Q: What does r2SCAN with HSE06 band edges give for a Si vacancy in BeAl₂SiN₄ [I4̄2m]?
A: The unpaired electrons (charge -3) is 1 and the unpaired electrons (charge -4) is 0.00.

Task: estimate the r2SCAN with HSE06 band edges result for Sr on the Sm site in Sr₂SmSbO₆ [P2₁/c] (remark: 4f levels left out).
Answer: transition level above valence band (0/-1) 1.14 eV and transition level below conduction band (0/-1) 4.49 eV

Q: What does DD-RSH-CAM give for vanadium replacing Zr in tetragonal zirconia?
A: The transition level above valence band (+1/0) is 2.26 eV, the transition level below conduction band (+1/0) is 4.40 eV, the transition level above valence band (0/-1) is 2.98 eV, the transition level below conduction band (0/-1) is 3.68 eV, the transition level above valence band (-1/-2) is 5.27 eV and the transition level below conduction band (-1/-2) is 1.38 eV.

Task: estimate the r²SCAN result for Sc replacing Hf adjacent to Mg replacing Hf in ordered Hf₀.₅Zr₀.₅O₂ [Pc] (an ordered alloy) (remark: the host may rearrange around Mg_Hf(0)).
Answer: binding energy (positive if they attract) (Mg_Hf(0) + Sc_Hf(-1) → Mg_Hf–Sc_Hf(-1)) 0.94 eV

Q: What does r²SCAN give for Pd₂PbBi(111̄) surface [Cm] (Bi termination above Pd)?
A: The work function is 4.25 eV.

Q: What does r2SCAN+rVV10 give for the (001) surface of La6SiSe3S2 [C2/m] (ending in half a plane of S over La, Se and La)?
A: The work function is 3.17 eV.

Q: What does r2SCAN with HSE06 band edges give for a Ca interstitial in Ca₃SeS₂ [P3̄m1] (remark: further charges may be stable)?
A: The transition level above valence band (+2/+1) is 2.92 eV, the transition level below conduction band (+2/+1) is 0.19 eV, the transition level above valence band (+1/0) is 3.06 eV and the transition level below conduction band (+1/0) is 0.05 eV.

Task: estimate the HSE06 result for a Ge vacancy in KGeH₃ (potassium germyl) [P2₁/m].
Answer: transition level above valence band (+2/0) 1.27 eV and transition level below conduction band (+2/0) 1.84 eV